Simulation summary

We ran r2SCAN+rVV10 on Ca$_{5}$Si$_{6}$O$_{17}$·6H$_{2}$O (Cm, monoclinic) and found that its atomic volume is 10.1 Å3/atom. When SrMg$_{2}$H$_{6}$ (P4/mmm, tetragonal) is calculated with DFT-r2SCAN, the bulk modulus is 44 GPa. When BaInNb$_{2}$N$_{5}$ (Pnma, orthorhombic) is calculated with DFT-r2SCAN, the theoretical minimum direct band gap is 1.91 eV. We ran HSE06 with spin-orbit coupling on CsMoO3F (I-42m) and found that its theoretical energy band gap is 2.87 eV. When Mg$_{2}$V$_{3}$S$_{5}$ (P$\bar{3}$m1, trigonal) is calculated with DFT-r2SCAN, the largest atomic magnetic moment is 2.31 Bohr magnetons, the magnetisation μ$_{0M}$ is 0.00 T and the energy gain of the FM state over the most stable alternative spin configuration is -261 meV per magnetic atom. We ran DFT-r2SCAN on ZrReSi (Pnma, orthorhombic) and found that its calculated density is 10.28 g/cm^3, its energy relative to competing phases is 135 meV/atom, its E$_{coh}$ is 6.67 eV atom⁻¹ and its total DOS at the Fermi energy is 0.61 per eV per atom. We ran DFT-r2SCAN on Ta$_{9}$Os$_{15}$Al$_{8}$ (F$\bar{4}$3m, cubic) and found that its largest atomic magnetic moment is 0.94 Bohr magnetons, its magnetisation μ$_{0M}$ is 0.00 T, its absolute spin polarisation at the Fermi level is 0.00 % and its energy gain of the FM state over the most stable alternative spin configuration is -16.1 meV per magnetic atom. We ran DFT-r2SCAN on TiNb$_{4}$S$_{8}$ (R3m, rhombohedral) and found that its E$_{f}$ is -1.42 eV atom⁻¹.